Simulation summary

NC–Si(NH)–O–Si–H dimers at +0.5% strain by VASP (PBE, initial state) -> N 1s shift -0.40 eV, Si 2p shift of the left atom 0.69 eV
F-Si-O-Si(CH₂)(O)-NH₂ dimer structure at an applied strain of +0.5% by VASP (PBE, half hole) -> N 1s shift 0.78 eV, Si 2p shift of the left atom 2.09 eV
H–Si–NH–Si(O)–OCH₃ surface dimer (ε = −1%) by VASP (PBE, initial state) -> N 1s shift -0.19 eV, Si 2p shift of the right atom 0.76 eV
surface with H–Si(NH)(O)–O–Si–OH dimers at an applied strain of +2% by Quantum ESPRESSO (PBE, equivalent core) -> N 1s shift -0.32 eV, Si 2p shift of the right atom 1.98 eV
F–Si–Si–NH₂ surface dimer under −1% strain by VASP (PBE, half hole) -> N 1s shift -0.15 eV
H₂N–Si(O)–O–Si–CH₃ surface dimer by VASP (PBE, initial state) -> N 1s shift -0.12 eV, Si 2p shift of the right atom 0.48 eV
H–Si–NH–Si(O)–Cl dimers at −1% strain by Quantum ESPRESSO (PBE, equivalent core) -> N 1s shift -0.31 eV
H–Si(NH)–O–Si–Cl dimers at +0.5% strain by VASP (PBE, half hole) -> N 1s shift -1.42 eV, Si 2p shift of the left atom 1.13 eV
surface of HO–Si(O)–O–Si–NH₂ dimer units strained to ε = −1% by VASP (PBE, half hole) -> N 1s shift -0.18 eV, Si 2p shift of the left atom 2.10 eV
H₃CO-Si(O)-NH-Si-NH₂ dimer configuration at an applied strain of +1% by VASP (PBE, initial state) -> N 1s shift -0.44 eV, Si 2p shift of the left atom 0.73 eV
+1% strained surface of NC–Si(O)–NH–Si–Cl dimers by r²SCAN ΔSCF with a full core hole -> N 1s shift -0.88 eV, Si 2p shift of the left atom 1.74 eV, Si 2p shift of the right atom 1.41 eV